Simulation summary

Crystal; Symmetry; Case; expt.; Method; Remark; Result
Ca2Mg2AlON3; P63mc; temperature: 300, grain: 20; -; Boltzmann equation in PET-MAD, on a structure that the potential relaxed and DFT didn't; -; "off-diagonal share of the lattice thermal conductivity at room temperature in an MLIP-based BTE calculation 8.43 %; relative weight of the four-phonon channel in the scattering of phonons that carry heat, from MLIP-based Boltzmann transport at room temperature 6.4 %; phonon MFP at 50% of cumulative κL at room temperature from the Boltzmann transport equation with an MLIP 13.3 nm; κph(300 K) along a from Boltzmann transport with a machine-learned force field 7.43 W/mK; b-axis lattice thermal conductivity at room temperature (machine-learned interatomic potential, phonon BTE) 7.43 W/mK; phonon thermal conductivity along the c axis at room temperature from the BTE with an ML potential 4.54 W/mK"
CsHf6O2C3N6F15; P3m1; -; -; r2SCAN; -; formation energy per atom -2.9 eV/atom
RhCoMg2O6; R3; -; -; r2SCAN; -; "shear modulus μ 90 GPa; E-modulus 235 GPa"
Ga4Si3P4N12; P-43n; (111) surface; -; r2SCAN; may be polar; E_surf 2.3 J/m2
AgSi2P3; Cmc21; -; -; HSE06+D3; -; cell volume per atom 19 Å³/atom
Cu4Mg4LiGe4; P-43m; wavelength: 633, thickness: 10; -; PBEsol, from the optical spectrum; -; intraband plasma energy ħω_p 5.84 eV
wurtzite indium antimonide; -; -; InSb (ZnS type, F-43m): band gap = 0.17 eV (298 K); r2SCAN+rVV10; -; calculated E_gap 0.1 eV
NbON (niobium oxynitride); Pbca; -; -; r2SCAN+rVV10; -; "ρ 6.42 g cm⁻³; energy relative to the most stable decomposition products 6 meV per atom; atomization energy per atom 6.85 eV/atom"
FeCrF6; P312; -; -; r2SCAN+U; -; ρ 4.07 g cm⁻³
AlBeCaSiAs; P3m1; -; -; r2SCAN; -; "ρ 3.03 g cm⁻³; energy relative to the most stable decomposition products 94 meV per atom; atomization energy per atom 3.92 eV/atom"
CoVB; P-62m; -; -; PBEsol; -; formation energy per atom -0.6 eV/atom
InSb2O6; P42/mnm; -; -; r2SCAN+rVV10; -; "minimum ħω_p over polarizations 2.60 eV; second-largest principal plasma energy ħω_p as a fraction of the largest 1; solar absorptance αs (flat surface) 71 %; T_vis (daylight, 10 nm thick film) 94 %; −Re(ε)/Im(ε) at a wavelength of 633 nm 0.00; optical reflectivity at a wavelength of 633 nm 3 %"
Sn7Ga; P-43m; (311) facet; -; r2SCAN; -; E_surf 0.7 J/m2
CoNi4GeO8; F-43m; -; -; r2SCAN+U; -; "shear modulus μ 87 GPa; E-modulus 227 GPa"
ordered CdTe0.8S0.2; R3m; -; -; r2SCAN; -; net spin moment 0.0 μB per atom
Al4GeO8; P-4m2; -; -; HSE06; -; "calculated direct band gap 5.75 eV; calculated SOC-corrected band gap 5.75 eV"